Q: What does HSE06 hybrid DFT give for the (0001) face of magnesium scandium chromium sulfide Mg2ScCr3S8 (space group R-3m) (a half-occupied layer of Sc termination above Mg, from the bulk band edges)?
A: The CBM depth below vacuum is 3.22 eV.

Task: estimate the HSE06 hybrid DFT result for the (102) face of MnFe(BO3)2 (space group P-1) (O termination above O and MnFeB2O2, from the bulk band edges).
Answer: CBM depth below vacuum 5.49 eV

Task: estimate the r2SCAN meta-GGA result for the (311) surface of half-Heusler ScAuSn (space group F-43m) (ending in half a plane of Au over Sc, from the bulk band edges).
Answer: CBM depth below vacuum 3.17 eV

Task: estimate the r2SCAN meta-GGA result for the (100) face of YScO2S (space group P4mm) (a half-occupied layer of YO termination above ScOS, from the bulk band edges).
Answer: CBM depth below vacuum 0.92 eV

Task: estimate the r2SCAN+rVV10 result for the (001) face of GeTe2 (germanium ditelluride) (space group I-42d) (a half-occupied layer of Ge termination above 2 Te, from the bulk band edges).
Answer: CBM depth below vacuum 4.87 eV

Task: estimate the r2SCAN+rVV10 result for the (31-1) face of Ba2Sb2O2Se3 (space group C2/m) (O termination above Se, from the bulk band edges).
Answer: CBM depth below vacuum 2.81 eV

Task: estimate the HSE06 hybrid DFT result for the (101) surface of PbCl2-type BaBrCl (space group Pnma) (ending in Br over Ba, from the bulk band edges).
Answer: CBM depth below vacuum 1.73 eV

Task: estimate the HSE06 hybrid DFT result for the (01-12) face of BaNiF6 (barium hexafluoronickelate(IV)) (space group R-3m) (F termination above 2 F, from the bulk band edges).
Answer: CBM depth below vacuum 6.42 eV

Task: estimate the HSE06 hybrid DFT result for the (010) surface of Ba2LaInTe5 (space group Cmc21) (ending in Te over Te, from the bulk band edges).
Answer: CBM depth below vacuum 4.64 eV

Task: estimate the r2SCAN meta-GGA result for the (100) surface of Cu2CdSnSe2S2 (space group Fmm2) (ending in Cu2Se2 over CdSnS2, from the bulk band edges).
Answer: CBM depth below vacuum 5.41 eV

Q: What does r2SCAN meta-GGA give for the (1-32) face of lutetium zirconium oxide Lu4Zr3O12 (space group P1) (Lu4Zr3O11 termination above O, from the bulk band edges)?
A: The CBM depth below vacuum is 1.11 eV.

Task: estimate the HSE06 hybrid DFT result for the (011) face of barium scandium gallium oxide Ba2ScGaO5 (space group Imma) (a half-occupied layer of Sc termination above O, from the bulk band edges).
Answer: CBM depth below vacuum -0.12 eV

Task: estimate the r2SCAN+rVV10 result for the (110) face of magnesium mercury zinc selenide MgHgZn2Se4 (space group I-42m) (MgHgSe2 termination above Zn2Se2, from the bulk band edges).
Answer: CBM depth below vacuum 4.47 eV

Q: What does r2SCAN meta-GGA give for the (001) surface of BaSrLaBiO6 (space group P-1) (ending in 2 O over LaBi, from the bulk band edges)?
A: The CBM depth below vacuum is 2.78 eV.

Q: What does HSE06 hybrid DFT give for the (0001) surface of Mo3Se4S2 (space group P3m1) (ending in S over Mo, S and Se, from the bulk band edges)?
A: The CBM depth below vacuum is 4.74 eV.

Task: estimate the HSE06 hybrid DFT result for the (001) face of strontium indium tantalum oxide Sr2InTaO6 (space group P21/c) (O termination above 2 Sr, from the bulk band edges).
Answer: CBM depth below vacuum -0.63 eV

Q: What does r2SCAN meta-GGA give for the (001) face of SrB2S4 (space group P21/c) (Sr termination above BS, from the bulk band edges)?
A: The CBM depth below vacuum is 2.38 eV.

Task: estimate the r2SCAN meta-GGA result for the (10-10) face of BiF3 (bismuth trifluoride) (space group P-3c1) (F termination above BiF, F, F and BiF, from the bulk band edges).
Answer: CBM depth below vacuum 2.00 eV

Task: estimate the r2SCAN meta-GGA result for the (310) face of filled skutterudite UFe4P12 (P termination above 2 P, 2 Fe (out of UFe2), 2 P, P and P, from the bulk band edges).
Answer: CBM depth below vacuum 4.77 eV

Q: What does HSE06 hybrid DFT give for the (110) face of cobalt tin sulfide Co4SnS8 (space group F-43m) (a half-occupied layer of S termination above Co, a half-occupied layer of S and Co2SnS4, from the bulk band edges)?
A: The CBM depth below vacuum is 4.99 eV.

Q: What does r2SCAN+U+rVV10 give for the (001) face of CrBr2 (chromium(II) bromide) (space group C2/m) (Br termination above Cr, from the bulk band edges)?
A: The CBM depth below vacuum is 4.25 eV.

Task: estimate the HSE06 hybrid DFT result for the (101) face of ordered SrSe0.2S0.8 (space group C2/m) (Sr5SeS4 termination above Sr5SeS4, from the bulk band edges).
Answer: CBM depth below vacuum 1.80 eV

Q: What does HSE06 hybrid DFT give for the (001) face of magnesium tungsten oxide Mg4W2O9 (space group C2/c) (Mg termination above 3 O, from the bulk band edges)?
A: The CBM depth below vacuum is 1.49 eV.

Q: What does r2SCAN meta-GGA give for the (111) surface of HfZrO4 (space group P-1) (ending in O over O and O, from the bulk band edges)?
A: The CBM depth below vacuum is 2.87 eV.

Q: What does HSE06 hybrid DFT give for the (100) face of Cu2ZnSiTe2Se2 (space group Fmm2) (a half-occupied layer of Cu termination above Se, from the bulk band edges)?
A: The CBM depth below vacuum is 4.47 eV.

Q: What does r2SCAN meta-GGA give for the (10-11) surface of 51R-SiC (space group R3m) (ending in SiC over SiC, SiC, SiC and Si9C9, from the bulk band edges)?
A: The CBM depth below vacuum is 3.57 eV.
When SiC (α (hexagonal), P63mc) is measured, the electron affinity is 3.3 eV.

Q: What does HSE06 hybrid DFT give for the (10-10) surface of AuAlS2 (space group P63/mmc) (ending in AuS2 over 2 Al, from the bulk band edges)?
A: The CBM depth below vacuum is 4.41 eV.

Q: What does r2SCAN+rVV10 give for the (001) face of PdSeO3 (palladium selenite) (space group P21/m) (Se termination above 2 O, from the bulk band edges)?
A: The CBM depth below vacuum is 4.12 eV.

Q: What does HSE06 hybrid DFT give for the (10-11) face of ilmenite-type manganese metagermanate (space group R-3) (O termination above Ge, from the bulk band edges)?
A: The CBM depth below vacuum is 4.08 eV.

Task: estimate the HSE06 hybrid DFT result for the (001) face of yttrium vanadium oxide Y2VO5 (space group C2/c) (YO termination above O, from the bulk band edges).
Answer: CBM depth below vacuum 1.80 eV

Task: estimate the r2SCAN+rVV10 result for the (010) face of CuHgSCl (space group Pmma) (HgS termination above CuCl, from the bulk band edges).
Answer: CBM depth below vacuum 3.70 eV

Task: estimate the r2SCAN+U result for the (110) face of lithium iron bromide Li2FeBr4 (space group Cmmm) (a half-occupied layer of Li termination above 2 Br, from the bulk band edges).
Answer: CBM depth below vacuum 2.50 eV